{"formula": "undercoordinated O with one Hf neighbor near the interface of amorphous HfO₂ on monolayer WS₂", "case": "at a depth of 2.0 Å in amorphous HfO₂ from interface 1", "xc": "r2SCAN+rVV10", "remark": "one site in one model; one charge is only metastable; the same calculation in HSE06 missed its lab check", "transition level above valence band of monolayer WS2 (+1/0) [eV]": -0.11}